HfY2LaO [P4/mmm] by LDA -> volume 21.9 Å³ per atom